r2SCAN+rVV10 predicts that a short-circuited TiC(111)/Al<sub>0.67</sub>Sc<sub>0.33</sub>N(0001)/TiC(111) capacitor with a wurtzite film and C-terminated electrodes (8 cation planes thick, ordered alloy with zigzag chains of the rarer cation, rock-salt TiC strained to fit the film, single domain) (remark: this method missed its lab check; the electrode is strained by up to 7.1%; an electrode reconstructed; an interface reacted; a band edge is near the Fermi level in r2SCAN+rVV10, so carriers may spill into the film; includes any change in the interface's bonding) has a ΔΦ<sub>B</sub> for electrons (P away from electrode − P toward electrode) of 1.52 eV, an electron barrier for polarization away from the electrode minus that for polarization toward it, with the difference scaled to a thick film of 1.75 eV and an effective screening length of the electrodes of 0.073 angstrom.
HSE06 on r2SCAN geometries gives a Ga atom (bonded to 4 O at 1.85 to 1.91 Å) in amorphous In-Ga-Zn oxide (In:Ga:Zn = 3:1:2) (defect-free, quenched sample 3) (remark: such values missed their lab check; a learned potential made the glass; the sign means little, as η is near 1) a ⁷¹Ga quadrupolar coupling constant C_Q of 12.9 MHz.
transition-state theory on rev-vdW-DF2//r2SCAN+rVV10 predicts that the reaction Si-H* + SiMe3(NMe2) → Si-SiMe3* + HNMe2 (SiMe3(NMe2) = (dimethylamino)trimethylsilane) on H-terminated Si(110) (one H per top-layer Si atom) (1.25 nm² cell, gas at 10 Pa) (remark: this method missed its lab check on sticking probabilities; a higher saddle may lie on the way; the saddle covers only part of the step) has a base-10 logarithm of the per-site net rate in s⁻¹ at 150 °C, assuming no competing reactions of -18.9, a base-10 logarithm of the per-site net rate in s⁻¹ at 250 °C, assuming no competing reactions of -15.8, a base-10 logarithm of the per-site net rate in s⁻¹ at 350 °C, assuming no competing reactions of -13.7 and a base-10 logarithm of the per-site net rate in s⁻¹ at 450 °C, assuming no competing reactions of -12.1.
hybrid DFT (HSE06) gives the Si<sub>C</sub> defect in C (Fd-3m, No. 227) a stable dopant charge state q (the only one) of 0.00 e.